Calculated properties

At the PBE level, ordered Hf$_{0.5}$Ti$_{0.5}$O$_2$ (#13) (+1.6% equibiaxial strain in (001)) shows a first-shell Hf bond distance (max.) of 2.252 Å and an out-of-plane strain normal to (001) of -1.242 %.
At the PBEsol level, ordered Hf$_{0.75}$Zr$_{0.25}$O$_2$ (#38) (+1.5% equibiaxial strain in (010)) shows a first-shell Hf bond distance (max.) of 2.068 Å and an out-of-plane strain normal to (010) of -1.163 %.
At the r²SCAN level, HfNb$_3$O$_8$ (#71) (at 3 GPa) shows a first-shell Hf bond distance (max.) of 2.085 Å and a volume change of -1.167 %.
At the r²SCAN level, HfZrNb$_2$O$_8$ (#38) shows a first-shell Hf bond distance (max.) of 2.380 Å.
At the PBE level, MgHfSi$_2$O$_7$ (#5) (-2.4% equibiaxial strain in (010)) shows a first-shell Hf bond distance (max.) of 2.133 Å and an out-of-plane strain normal to (010) of 2.271 %.
According to PBE+D3(BJ), ordered HfS$_{1.25}$Te$_{0.75}$ (#6) ([010] axis strained uniaxially by +1.5%) has a first-shell Hf bond distance (max.) of 2.881 Å and a ⟨ε$_⊥$⟩ of -0.274 %.
At the LDA level, HfVO$_4$ (#26) ([001] axis strained uniaxially by +0.5%) shows a first-shell Hf bond distance (max.) of 2.089 Å.
According to PBEsol, HfO$_2$ (#29) ([010] axis strained uniaxially by +1.6%) has a first-shell Hf bond distance (max.) of 2.225 Å and a ⟨ε$_⊥$⟩ of -0.443 %.
At the PBE+D3(BJ) level, Hf3TiS8 (P2/m) (-0.75% biaxial strain in the (001) plane) shows a first-shell Hf bond distance (max.) of 2.523 Å and an out-of-plane strain normal to (001) of 0.277 %.
At the PBE+D3(BJ) level, Hf3ZrS8 (C2/m) (+3% uniaxial strain along [001]) shows a first-shell Hf bond distance (max.) of 2.565 Å and a ⟨ε$_⊥$⟩ of -0.507 %.
According to PBE, Hf$_4$Ti$_4$Si$_5$ (#65) (+1.5% equibiaxial strain in (001)) has a first-shell Hf bond distance (max.) of 3.188 Å and an out-of-plane strain normal to (001) of -1.452 %.
According to r²SCAN, Ti$_3$Hf$_2$C$_2$N$_3$ (#44) (+2% equibiaxial strain in (001)) has a first-shell Hf bond distance (max.) of 2.316 Å and an out-of-plane strain normal to (001) of -0.947 %.
According to PBEsol, ZrHf2NbN4 (Cmmm) (-2.4% uniaxial strain along [010]) has a first-shell Hf bond distance (max.) of 2.248 Å and a ⟨ε$_⊥$⟩ of 0.379 %.
At the r²SCAN level, HfTi5N6 (P-1) (+1.2% biaxial strain in the (100) plane) shows a first-shell Hf bond distance (max.) of 2.199 Å and an out-of-plane strain normal to (100) of -0.574 %.
At the PBE level, Hf$_3$CoNiSi$_3$ (#38) (-1.6% equibiaxial strain in (001)) shows a first-shell Hf bond distance (max.) of 3.401 Å and an out-of-plane strain normal to (001) of 1.523 %.
At the PBE level, HfWO5 (Pm) (+0.75% uniaxial strain along [100]) shows a first-shell Hf bond distance (max.) of 2.189 Å and a ⟨ε$_⊥$⟩ of -0.212 %.
According to PBEsol, ordered Hf$_{0.5}$Ti$_{0.5}$N (#5) (+1.2% equibiaxial strain in (001)) has a first-shell Hf bond distance (max.) of 2.237 Å and an out-of-plane strain normal to (001) of -0.930 %.
At the PBEsol level, Ti$_4$Hf$_4$CN$_7$ (#38) (at 5 GPa) shows a first-shell Hf bond distance (max.) of 2.234 Å and a volume change of -1.697 %.
At the PBEsol level, HfTiV$_2$O$_8$ (#21) (-0.5% equibiaxial strain in (010)) shows a first-shell Hf bond distance (max.) of 2.113 Å and an out-of-plane strain normal to (010) of 0.770 %.
At the r²SCAN level, Hf2Ti3NbN6 (C2/m) (-2% biaxial strain in the (001) plane) shows a first-shell Hf bond distance (max.) of 2.266 Å and an out-of-plane strain normal to (001) of 1.186 %.
According to r²SCAN, NbHf3O8 (P2/m) (+1% uniaxial strain along [010]) has a first-shell Hf bond distance (max.) of 2.093 Å and a ⟨ε$_⊥$⟩ of -0.329 %.
At the PBEsol level, ordered Hf$_{0.5}$Zr$_{0.5}$O$_2$ (#7) (-1.5% equibiaxial strain in (001)) shows a first-shell Hf bond distance (max.) of 2.188 Å and an out-of-plane strain normal to (001) of 1.042 %.
At the PBE level, HfNbTi$_2$O$_8$ (#47) (+1% equibiaxial strain in (100)) shows a first-shell Hf bond distance (max.) of 2.091 Å and an out-of-plane strain normal to (100) of -0.705 %.
At the r²SCAN level, HfZrTi$_2$O$_8$ (#21) shows a first-shell Hf bond distance (max.) of 2.147 Å.